{"compound": "orthorhombic Pb3SrO4 (lead strontium oxide)", "space_group": "Cmmm, no. 65", "method": "MACE-MPA-0 (machine-learned potential)", "elastic Debye temperature [K]": 260.7}
{"compound": "BaPdAgGa", "space_group": "R3m", "method": "DFT-HSE06", "elastic Debye temperature [K]": 182.5}
{"compound": "AgCu2AsTe4", "space_group": "Pmn21", "method": "DFT-r2SCAN", "elastic Debye temperature [K]": 194.8}
{"compound": "cubic Y6LuScO2 (yttrium lutetium scandium oxide)", "space_group": "Fm-3m, no. 225", "method": "SevenNet-l3i5 (machine-learned potential)", "elastic Debye temperature [K]": 265.4}
{"compound": "MgGa2GeN4", "space_group": "I-42m", "method": "DFT-PBEsol", "elastic Debye temperature [K]": 616.5}
{"compound": "tetragonal ordered LiIn0.5Ga0.5Se2", "space_group": "I-4, no. 82", "method": "DFT-PBEsol", "elastic Debye temperature [K]": 212.8}
{"compound": "orthorhombic Pt2Ag3Au3 intermetallic", "space_group": "Fmmm, no. 69", "method": "PET-OMAD-S (machine-learned potential)", "elastic Debye temperature [K]": 206.5}
{"compound": "tetragonal MoPtNi2 intermetallic", "space_group": "I-4m2, no. 119", "method": "DFT-PBEsol", "elastic Debye temperature [K]": 407.9}
{"compound": "MgCdZnS3", "space_group": "P3m1", "method": "DFT-PBEsol", "elastic Debye temperature [K]": 281.4}
{"compound": "orthorhombic In3Ga2AlP6 (indium gallium aluminum phosphide)", "space_group": "C222, no. 21", "method": "PET-OMAD-S (machine-learned potential)", "elastic Debye temperature [K]": 333.8}
{"compound": "orthorhombic IrCu2Al4 intermetallic", "space_group": "Cmmm, no. 65", "method": "DFT-PBEsol", "elastic Debye temperature [K]": 479.7}
{"compound": "tetragonal Ge1 In2 Mg1 N4", "space_group": "I-42m, no. 121", "method": "DFT-r2SCAN", "elastic Debye temperature [K]": 482.1}
{"compound": "CaPtWO6", "space_group": "P312", "method": "DFT-PBEsol", "elastic Debye temperature [K]": 344.6}
{"compound": "trigonal Pb3 S1 Se1 Te1", "space_group": "P3m1, no. 156", "method": "DFT-PBEsol", "elastic Debye temperature [K]": 204.2}
{"compound": "tetragonal Li2CaZnSb2 (lithium calcium zinc antimonide)", "space_group": "P-4m2, no. 115", "method": "DFT-PBEsol", "elastic Debye temperature [K]": 228.2}
{"compound": "orthorhombic ordered Hf0.5Zr0.5B2", "space_group": "Pmma, no. 51", "system": "superlattice with 2/2 periodicity", "method": "DFT-PBEsol", "elastic Debye temperature [K]": 813.8}